DFT results

formula	space group	method	magnetic moment per atom [μ_B/atom]
CrFeO3	R32	revPBE	0.00
MgZnMnO4	Imma	PBE+U	0.00